Computed values

Q: What does DFT-r2SCAN give for W at the vanadium position (W(V)) in hexagonal vanadium diboride (substituted fraction x = 1/8)?
A: The lattice constant a is 2.998 Å, the lattice constant c is 3.040 Å, the mean distance from the doped site to its 12 nearest neighbours is 2.330 Å and the change in volume per atom is 1.750 %.

Task: estimate the LAK result for a sheet of AsP5 (remark: doubtful).
Answer: electron affinity 4.02 eV

Task: estimate the SevenNet-l3i5 (machine-learned potential) result for Mg2MnI3Br3 (P1) (remark: doubtful: it includes the strain energy of another functional's geometry).
Answer: energy of mixing from Mg2MnI6 and Mg2MnBr6 in the P-31m structure 9.448 meV/atom

Task: estimate the DFT-r2SCAN result for the (0001) surface of Bi3Se3O (P63/m) (12.1 Å film).
Answer: mean distance to the nearest neighbour 2.490 Å, distance between the film's outermost nuclei 9.166 Å and shortest distance between two atoms 2.213 Å